Relaxed structures from a DFT study of these cases:
- bis(N,N'-diisopropylacetamidinato)cobalt adsorbed on amorphous SiO2 with 4.1 OH per nm²
- the reaction O-H* + Co(iPr-amd)2 → O-Co(iPr-amd)* + HiPr-amd (Co(iPr-amd)2 = bis(N,N'-diisopropylacetamidinato)cobalt) on amorphous SiO2 with 4.1 OH per nm²

They can include metastable forms and reference structures, such as a clean host or a free molecule. Learned potentials proposed many of the starting structures, and made any amorphous part.

A slab (H12O60Si29), relaxed in r2SCAN+rVV10 with the first 34 atoms held:
101
Lattice="12.0481 0 0 -0.1842 12.0409 0 0 0 32.5" pbc="T T F"
H 6.495 8.504 6
H 1.397 2.37 6.221
H 5.891 4.253 6.189
H 11.44 11.547 6.236
O 0.269 11.59 6.618
O 0.771 2.226 6.933
O 8.161 3.645 7.092
H 10.634 4.226 7.212
Si 6.606 3.958 7.436
Si 6.571 8.685 7.449
Si 0.771 0.764 7.654
O 7.192 10.182 7.744
H 2.94 4.14 7.884
Si 9.444 3.98 8.027
O 5.941 2.668 8.148
O 7.549 7.546 8.092
O 5.076 8.57 8.086
O 2.237 0.405 8.21
O 6.488 5.182 8.481
O 9.145 0.083 8.704
O 11.695 0.874 8.784
O 9.067 5.368 8.81
O 3.884 10.753 8.875
O 9.703 2.679 8.951
Si 7.654 6.183 8.968
Si 7.948 10.878 9
Si 3.326 0.06 9.346
Si 10.2 1.178 9.301
Si 4.285 9.267 9.312
O 8.806 9.659 9.647
O 2.968 8.441 9.835
O 6.863 11.426 10.101
O 5.329 9.28 10.562
O 2.308 11.819 10.685
Si 3.011 4.295 9.331
O 3.018 5.892 9.463
O 4.47 1.162 9.657
Si 5.361 2.513 9.664
O 4.378 3.743 9.989
O 1.797 3.605 10.157
O 7.306 6.463 10.516
Si 2.858 7.022 10.573
O 6.532 2.616 10.788
O 10.345 1.093 10.902
Si 9.185 9.48 11.219
O 1.414 6.799 11.281
O 10.665 10.017 11.497
O 11.724 3.276 11.558
O 4.136 7.034 11.584
Si 1.291 3.316 11.672
O 9.003 7.968 11.743
Si 7.091 11.499 11.708
O 9.035 3.171 11.755
Si 10.445 2.359 11.921
Si 4.975 8.399 11.921
Si 7.6 2.441 11.997
Si 7.667 7.072 11.958
Si 2.004 0.29 12.136
O 7.952 0.866 12.06
O 8.153 10.355 12.105
O 1.957 1.925 12.213
O 0.318 11.815 12.357
O 6.406 7.943 12.529
O 1.684 4.582 12.647
Si 1.17 6.128 12.739
O 5.843 11.334 12.721
Si 11.407 10.613 12.802
O 3.994 9.251 12.876
O 7.984 5.914 13.024
O 11.692 6.167 13.313
O 0.229 9.358 13.342
O 2.748 11.615 13.258
O 10.728 1.81 13.402
O 7.074 2.81 13.482
O 1.926 7.182 13.738
O 10.337 11.245 13.866
Si 3.376 10.289 13.961
Si 1.145 8.491 14.356
H 7.956 10.333 14.38
Si 5.948 11.328 14.38
Si 10.264 0.706 14.486
Si 8.587 5.649 14.495
O 9.315 4.204 14.559
O 8.734 1.063 14.848
O 6.206 0.796 14.916
Si 7.35 1.937 14.855
Si 11.279 6.541 14.856
O 9.686 6.802 14.871
O 2.282 9.502 14.882
O 7.137 10.358 14.883
O 4.56 10.731 14.945
H 10.097 4.141 15.124
O 0.079 7.825 15.402
O 7.387 5.618 15.597
H 6.696 6.284 15.564
O 11.191 0.762 15.812
O 11.622 5.237 15.786
H 7.199 3.812 16.067
O 7.22 2.849 16.166
H 10.929 1.355 16.517
H 0.047 5.38 16.607

A slab (H12O60Si29), relaxed in r2SCAN+rVV10 with the first 34 atoms held:
101
Lattice="12.0481 0 0 -0.1842 12.0409 0 0 0 32.5" pbc="T T F"
H 6.495 8.504 6
H 1.397 2.37 6.221
H 5.891 4.253 6.189
H 11.44 11.547 6.236
O 0.269 11.591 6.618
O 0.771 2.226 6.933
O 8.161 3.645 7.092
H 10.633 4.226 7.212
Si 6.606 3.958 7.436
Si 6.571 8.685 7.449
Si 0.771 0.764 7.654
O 7.192 10.182 7.744
H 2.94 4.14 7.884
Si 9.444 3.98 8.027
O 5.941 2.668 8.148
O 7.549 7.546 8.092
O 5.076 8.57 8.086
O 2.237 0.405 8.21
O 6.488 5.182 8.481
O 9.145 0.083 8.704
O 11.695 0.874 8.784
O 9.067 5.368 8.81
O 3.884 10.753 8.875
O 9.703 2.679 8.951
Si 7.654 6.183 8.968
Si 7.948 10.878 9.001
Si 3.326 0.06 9.347
Si 10.2 1.178 9.301
Si 4.285 9.267 9.312
O 8.806 9.659 9.647
O 2.968 8.441 9.835
O 6.863 11.426 10.101
O 5.329 9.28 10.562
O 2.308 11.819 10.685
Si 3.025 4.289 9.322
O 3.038 5.886 9.439
O 4.472 1.162 9.661
Si 5.363 2.513 9.662
O 4.391 3.745 9.992
O 1.819 3.56 10.124
O 7.34 6.414 10.541
Si 2.859 7.011 10.551
O 6.541 2.62 10.783
O 10.351 1.101 10.905
O 1.405 6.758 11.221
Si 9.171 9.486 11.224
O 11.76 3.268 11.543
O 10.641 10.048 11.516
Si 1.331 3.291 11.648
O 4.131 7.024 11.569
O 9.056 3.2 11.725
O 9.016 7.97 11.702
Si 7.084 11.51 11.706
Si 10.463 2.384 11.895
Si 4.978 8.381 11.913
Si 7.629 2.457 11.967
Si 7.697 7.063 11.978
Si 1.99 0.264 12.137
O 7.96 0.877 12.053
O 8.128 10.357 12.113
O 1.967 1.898 12.216
O 0.297 11.81 12.369
O 6.415 7.944 12.499
O 1.765 4.555 12.592
Si 1.184 6.082 12.683
O 5.82 11.395 12.714
Si 11.388 10.607 12.828
O 4.015 9.234 12.892
O 8.061 6.024 13.151
O 11.716 6.029 13.254
O 2.705 11.557 13.26
O 10.682 1.887 13.411
O 0.168 9.35 13.401
O 7.151 2.835 13.473
O 1.913 7.171 13.657
O 10.337 11.277 13.9
Si 3.329 10.231 13.969
Si 1.085 8.403 14.353
Si 5.871 11.376 14.366
Si 10.281 0.751 14.477
H 7.931 10.479 14.456
Si 8.351 6.451 14.719
O 8.725 1.018 14.846
Si 7.37 1.919 14.801
O 6.166 0.851 14.916
Si 11.44 6.193 14.877
O 8.331 8.059 14.869
O 2.238 9.426 14.876
O 7.074 10.431 14.895
O 4.502 10.759 14.941
H 7.51 8.553 14.984
O 9.869 6.023 15.104
O 0.035 7.641 15.34
H 11.96 4.168 15.692
O 0.214 5.079 15.717
O 7.282 5.772 15.703
O 11.217 1.012 15.774
H 7.217 4.807 15.764
O 7.336 2.997 16.017
H 11.432 0.277 16.349
H 7.437 2.693 16.92

A slab (C8CoH28N2O60Si29, net moment 1 μB), relaxed in r2SCAN+rVV10 with the first 34 atoms held:
128
Lattice="12.0481 0 0 -0.1842 12.0409 0 0 0 32.5" pbc="T T F"
H 6.495 8.504 6
H 1.397 2.37 6.221
H 5.891 4.253 6.189
H 11.44 11.547 6.236
O 0.269 11.591 6.618
O 0.771 2.226 6.933
O 8.161 3.645 7.092
H 10.633 4.226 7.212
Si 6.606 3.958 7.436
Si 6.571 8.685 7.449
Si 0.771 0.764 7.654
O 7.192 10.182 7.744
H 2.94 4.14 7.884
Si 9.444 3.98 8.027
O 5.941 2.668 8.148
O 7.549 7.546 8.092
O 5.076 8.57 8.086
O 2.237 0.405 8.21
O 6.488 5.182 8.481
O 9.145 0.083 8.704
O 11.695 0.874 8.784
O 9.067 5.368 8.81
O 3.884 10.753 8.875
O 9.703 2.679 8.951
Si 7.654 6.183 8.968
Si 7.948 10.878 9.001
Si 3.326 0.06 9.347
Si 10.2 1.178 9.301
Si 4.285 9.267 9.312
O 8.806 9.659 9.647
O 2.968 8.441 9.835
O 6.863 11.426 10.101
O 5.329 9.28 10.562
O 2.308 11.819 10.685
Si 3.022 4.297 9.327
O 3.024 5.894 9.449
O 4.469 1.165 9.659
Si 5.365 2.514 9.665
O 4.39 3.749 9.988
O 1.815 3.594 10.15
O 7.345 6.413 10.547
Si 2.852 7.017 10.565
O 6.537 2.619 10.79
O 10.358 1.1 10.903
Si 9.186 9.482 11.222
O 1.404 6.774 11.259
O 11.74 3.288 11.538
O 10.663 10.026 11.518
O 4.131 7.027 11.575
O 9.047 3.195 11.738
Si 1.309 3.314 11.665
O 9.005 7.97 11.736
Si 7.101 11.502 11.702
Si 10.456 2.384 11.895
Si 4.96 8.398 11.91
O 7.968 0.869 12.038
Si 7.617 2.445 11.989
Si 7.665 7.08 11.982
Si 2.006 0.283 12.139
O 8.159 10.363 12.104
O 1.951 1.916 12.214
O 0.327 11.795 12.383
O 6.405 7.988 12.487
O 1.708 4.573 12.64
Si 1.173 6.117 12.729
O 5.837 11.343 12.698
Si 11.403 10.602 12.833
O 3.974 9.248 12.861
O 7.953 6.072 13.212
O 11.705 6.117 13.322
O 2.757 11.614 13.258
O 10.709 1.884 13.405
O 0.173 9.334 13.408
O 7.147 2.807 13.487
O 1.939 7.191 13.694
O 10.349 11.278 13.895
Si 3.358 10.272 13.954
Si 5.922 11.345 14.347
Si 1.136 8.45 14.376
Si 10.283 0.758 14.475
H 8.033 10.671 14.601
O 8.725 0.98 14.822
Si 8.183 6.486 14.784
O 6.192 0.807 14.875
Si 7.368 1.926 14.871
Si 11.312 6.435 14.893
O 2.258 9.502 14.873
O 7.146 10.387 14.852
O 4.563 10.711 14.924
H 4.057 2.093 14.966
O 9.759 6.806 14.957
H 7.243 8.607 14.998
H 2.701 3.191 15.259
O 7.267 7.683 15.298
O 0.136 7.719 15.429
H 2.498 1.448 15.505
C 3.197 2.282 15.61
H 11.514 4.284 15.558
H 8.163 4.354 15.703
H 4.408 7.749 15.739
O 11.239 1.035 15.755
O 11.715 5.18 15.837
O 7.789 5.263 15.796
O 7.35 2.878 16.12
H 11.037 0.608 16.589
Co 6.175 4.311 16.561
C 4.25 7.939 16.802
H 3.197 7.757 17.027
H 4.454 8.994 16.993
H 5.258 1.012 17.098
C 3.639 2.435 17.066
N 4.519 3.578 17.227
H 1.978 4.939 17.152
N 5.085 5.651 17.255
H 6.198 7.339 17.355
H 3.677 0.306 17.458
C 4.084 4.796 17.5
C 4.312 1.182 17.609
C 5.181 7.054 17.625
H 2.739 2.621 17.668
C 2.697 5.126 17.954
H 2.606 6.165 18.247
H 4.514 1.291 18.675
H 2.413 4.498 18.801
C 5.037 7.274 19.132
H 5.274 8.311 19.379
H 4.026 7.073 19.489
H 5.725 6.626 19.676

A slab (C8CoH28N2O60Si29, net moment 3 μB), relaxed in r2SCAN+rVV10 with the first 34 atoms held:
128
Lattice="12.0481 0 0 -0.1842 12.0409 0 0 0 32.5" pbc="T T F"
H 6.495 8.504 6
H 1.397 2.37 6.221
H 5.891 4.253 6.189
H 11.44 11.547 6.236
O 0.269 11.59 6.618
O 0.771 2.226 6.933
O 8.161 3.645 7.092
H 10.634 4.226 7.212
Si 6.606 3.958 7.436
Si 6.571 8.685 7.449
Si 0.771 0.764 7.654
O 7.192 10.182 7.744
H 2.94 4.14 7.884
Si 9.444 3.98 8.027
O 5.941 2.668 8.148
O 7.549 7.546 8.092
O 5.076 8.57 8.086
O 2.237 0.405 8.21
O 6.488 5.182 8.481
O 9.145 0.083 8.704
O 11.695 0.874 8.784
O 9.067 5.368 8.81
O 3.884 10.753 8.875
O 9.703 2.679 8.951
Si 7.654 6.183 8.968
Si 7.948 10.878 9.001
Si 3.326 0.06 9.347
Si 10.2 1.178 9.301
Si 4.285 9.267 9.312
O 8.806 9.659 9.647
O 2.968 8.441 9.835
O 6.863 11.426 10.101
O 5.329 9.28 10.562
O 2.308 11.819 10.685
Si 3.016 4.292 9.327
O 3.012 5.888 9.463
O 4.472 1.164 9.661
Si 5.37 2.513 9.676
O 4.382 3.744 9.99
O 1.798 3.587 10.135
O 7.321 6.411 10.539
Si 2.846 7.021 10.569
O 6.514 2.619 10.837
O 10.349 1.084 10.9
Si 9.193 9.474 11.216
O 1.391 6.802 11.257
O 11.706 3.275 11.523
O 10.68 9.989 11.504
Si 1.27 3.309 11.641
O 4.123 7.03 11.583
O 9 7.958 11.71
Si 7.106 11.491 11.708
O 9.035 3.18 11.758
Si 10.437 2.357 11.905
Si 4.955 8.403 11.909
O 7.974 0.856 12.03
Si 7.611 2.427 12.03
Si 7.654 7.087 11.961
Si 2.001 0.282 12.137
O 8.171 10.354 12.103
O 1.92 1.917 12.203
O 0.33 11.774 12.362
O 6.401 7.995 12.484
O 1.647 4.581 12.612
Si 1.147 6.133 12.717
O 5.861 11.339 12.732
O 3.967 9.262 12.85
Si 11.429 10.566 12.813
O 7.941 6.078 13.189
O 11.686 6.171 13.319
O 2.753 11.627 13.271
O 10.714 1.829 13.398
O 0.23 9.307 13.367
O 7.199 2.746 13.557
H 3.439 3.27 13.614
O 1.954 7.163 13.698
H 5.037 3.966 13.912
O 10.388 11.216 13.892
Si 3.366 10.282 13.955
C 4.164 3.515 14.384
Si 1.169 8.441 14.367
Si 5.944 11.318 14.386
Si 10.317 0.695 14.474
H 8.028 10.563 14.648
Si 8.205 6.548 14.735
O 8.757 0.866 14.822
Si 11.194 6.574 14.84
O 9.705 7.172 14.791
Si 7.438 1.86 14.945
H 4.478 2.586 14.866
H 3.331 5.407 14.932
O 2.288 9.482 14.881
O 7.127 10.303 14.878
O 4.567 10.693 14.936
O 6.232 0.762 14.961
H 7.088 8.5 15.106
H 1.566 3.664 15.242
O 7.111 7.552 15.33
C 3.578 4.456 15.423
O 0.159 7.728 15.425
H 8.752 4.523 15.637
O 11.285 0.967 15.745
O 8.121 5.25 15.72
O 11.131 5.258 15.783
H 11.908 4.7 15.885
C 2.301 3.867 16.03
O 7.505 2.765 16.219
H 4.272 7.676 16.335
N 4.588 4.654 16.445
H 2.525 2.92 16.526
H 11.041 0.605 16.598
Co 6.531 4.321 16.716
H 2.843 6.693 16.674
H 1.873 4.539 16.78
C 3.83 6.967 17.041
C 4.728 5.772 17.156
N 5.841 5.742 17.89
H 8.25 6.97 17.855
H 3.724 7.48 17.995
H 5.978 7.803 18.263
C 6.272 6.85 18.725
C 7.79 6.829 18.832
H 8.122 5.868 19.233
H 8.14 7.619 19.499
H 4.542 6.743 20.046
C 5.632 6.75 20.11
H 5.942 5.82 20.591
H 5.934 7.587 20.741

A slab (C16CoH46N4O60Si29, net moment 1 μB), relaxed in r2SCAN+rVV10 with the first 34 atoms held:
156
Lattice="12.0481 0 0 -0.1842 12.0409 0 0 0 32.5" pbc="T T F"
H 6.495 8.504 6
H 1.397 2.37 6.221
H 5.891 4.253 6.189
H 11.44 11.547 6.236
O 0.269 11.591 6.618
O 0.771 2.226 6.933
O 8.161 3.645 7.092
H 10.633 4.226 7.212
Si 6.606 3.958 7.436
Si 6.571 8.685 7.449
Si 0.771 0.764 7.654
O 7.192 10.182 7.744
H 2.94 4.14 7.884
Si 9.444 3.98 8.027
O 5.941 2.668 8.148
O 7.549 7.546 8.092
O 5.076 8.57 8.086
O 2.237 0.405 8.21
O 6.488 5.182 8.481
O 9.145 0.083 8.704
O 11.695 0.874 8.784
O 9.067 5.368 8.81
O 3.884 10.753 8.875
O 9.703 2.679 8.951
Si 7.654 6.183 8.968
Si 7.948 10.878 9.001
Si 3.326 0.06 9.347
Si 10.2 1.178 9.301
Si 4.285 9.267 9.312
O 8.806 9.659 9.647
O 2.968 8.441 9.835
O 6.863 11.426 10.101
O 5.329 9.28 10.562
O 2.308 11.819 10.685
Si 3.016 4.291 9.324
O 3.016 5.887 9.449
O 4.469 1.164 9.659
Si 5.362 2.513 9.662
O 4.38 3.742 9.993
O 1.799 3.583 10.133
O 7.352 6.412 10.555
Si 2.848 7.017 10.557
O 6.539 2.623 10.781
O 10.338 1.086 10.904
O 1.388 6.79 11.233
Si 9.19 9.475 11.218
O 11.725 3.259 11.54
O 10.673 10.014 11.492
Si 1.291 3.303 11.645
O 4.124 7.02 11.571
O 9.013 7.964 11.732
Si 7.096 11.477 11.711
O 9.042 3.172 11.779
Si 10.448 2.349 11.919
Si 4.956 8.394 11.905
Si 7.604 2.431 11.985
Si 7.671 7.084 11.997
Si 1.997 0.284 12.132
O 7.943 0.857 12.052
O 8.164 10.351 12.094
O 1.959 1.923 12.216
O 0.312 11.813 12.333
O 6.394 7.981 12.491
O 1.676 4.58 12.607
Si 1.132 6.124 12.689
O 5.836 11.307 12.714
O 3.948 9.24 12.841
Si 11.415 10.603 12.797
O 7.965 6.104 13.242
O 11.66 6.14 13.265
O 0.228 9.35 13.348
O 2.72 11.605 13.27
O 10.724 1.834 13.418
O 7.082 2.789 13.476
O 1.909 7.163 13.683
H 3.922 5.524 13.841
Si 3.34 10.258 13.944
O 10.391 11.257 13.881
H 5.445 4.717 14.233
Si 1.123 8.446 14.348
Si 5.94 11.286 14.37
Si 10.259 0.698 14.481
H 2.523 3.576 14.632
C 4.647 5.344 14.633
O 8.722 1.031 14.812
Si 7.333 1.871 14.819
Si 8.176 6.388 14.848
O 6.163 0.766 14.905
H 4.017 2.688 14.933
H 5.08 6.301 14.93
Si 11.348 6.388 14.87
O 2.268 9.457 14.88
H 7.309 9.514 14.871
O 7.214 10.488 14.904
O 4.538 10.691 14.915
O 9.784 6.538 15.082
O 7.477 7.81 15.273
C 3.285 3.367 15.38
O 0.086 7.74 15.382
H 11.725 4.283 15.535
O -0.029 5.176 15.731
O 11.137 0.865 15.843
C 3.963 4.664 15.807
O 7.587 5.234 15.761
H 7.494 3.806 15.857
O 7.243 2.834 16.096
H 2.811 2.849 16.216
H 3.229 5.354 16.234
H 7.127 7.758 16.199
H 10.665 1.245 16.587
H 5.539 3.57 16.6
H 5.52 9.56 16.728
H 9.642 4.257 16.85
N 4.974 4.393 16.865
H 4.105 7.626 17.386
Co 6.751 5.298 17.497
H 6.866 10.113 17.712
C 5.85 9.721 17.752
C 9.872 4.191 17.913
H 10.896 3.833 18.041
H 2.499 4.432 17.99
N 6.662 7.386 18.009
H 10.396 6.256 18.101
C 4.609 4.31 18.234
H 5.2 10.483 18.19
H 9.182 3.468 18.356
N 8.333 6.001 18.367
C 4.325 7.881 18.427
C 7.878 7.227 18.546
C 5.753 8.412 18.525
C 9.7 5.551 18.581
H 3.058 2.907 18.659
C 3.224 3.989 18.673
H 3.603 8.634 18.749
N 5.638 4.598 18.951
H 4.19 6.983 19.033
H 8.311 9.287 18.977
H 9.697 8.198 19.13
C 8.623 8.295 19.293
H 5.977 8.606 19.586
H 3.025 4.356 19.677
C 10.067 5.44 20.064
H 6.193 2.309 20.228
H 11.105 5.117 20.169
H 7.585 3.394 20.265
C 5.693 4.415 20.396
H 8.441 8.21 20.369
H 9.432 4.699 20.555
H 9.953 6.387 20.591
C 6.593 3.217 20.682
H 7.216 5.9 20.72
H 4.69 4.192 20.775
H 5.571 6.534 20.85
C 6.208 5.678 21.071
H 6.686 3.06 21.758
H 6.234 5.532 22.152
